According to transition-state theory on HSE06-D3(BJ)//r2SCAN+rVV10, the reaction O-Sb(NMe2)2* + H2O + H2O → O-Sb(NMe2)(OH)* + HNMe2 + H2O (co-reactant's ligand exchange; following O-H* + Sb(NMe2)3 → O-Sb(NMe2)2* + HNMe2; the grafted Sb is bonded to one O of the surface) on α-cristobalite SiO<sub>2</sub>(101) with single silanols (one OH per surface Si) at 4.9 per nm² (1.63 nm² surface cell) (remark: r2SCAN+rVV10 missed its lab check on barriers; the products lie above the transition state) has a base-10 logarithm of the rate constant (s⁻¹) at 100 °C, with the adsorbed state as the initial state of 5.5, a base-10 logarithm of the rate constant (s⁻¹) at 200 °C, with the adsorbed state as the initial state of 6.7, a base-10 logarithm of the rate constant (s⁻¹) at 300 °C, with the adsorbed state as the initial state of 7.5 and a base-10 logarithm of the rate constant (s⁻¹) at 400 °C, with the adsorbed state as the initial state of 8.1.